crystal; system; method; remark; shortest Ge-Ti distance from the solute [angstrom]; shortest Ge-Mo distance from the solute [angstrom]; shortest Ge-N distance from the solute [angstrom]; q_Bader of the Ge solute [e]; Voronoi volume of the Ge solute [Å3]
Ge at the coincidence interface of Mo(001) with TiN(001); most stable site, one solute atom per 0.79 nm², matched at 8:9 surface cells, rotated by 45°, TiN strained by -0.7% and -0.7%; DFT (r2SCAN); an idealized interface, with no sites tried inside the TiN; 2.63; 2.64; 3.48; -0.93; 15.1